We ran r²SCAN on Ca3Ga [P4/mmm, #123] and found that its calculated band gap is 0.00 eV.
When TiTa4W5 [P4/mmm, #123] is calculated with r²SCAN, the volume is 16.7 Å³/atom.